We ran HSE on monoclinic GaMnP2O8 (#5) and found that its Mn-site bond length averaged over the 4 nearest neighbours is 1.859 Å.
When monoclinic ordered MnS0.8Se0.2 (#8) is calculated with r²SCAN (remark: not the ground state), the Mn-site bond length averaged over the 4 nearest neighbours is 2.469 Å.